{"compound": "the aqueous cleavage of the Si-Si bond of Si(SiH3)F2-SiH3 (a cluster model of silicon) by HF2⁻ with NH4⁺", "system": "3 further explicit waters, etchant at 1 mol/L, its parts already together, associative path", "method": "ωB97M-V/SMD//B3LYP-D4", "remark": "this method missed its lab check", "electronic energy of the exit-channel complex relative to the separated-reactant asymptote [kJ/mol]": -192.0}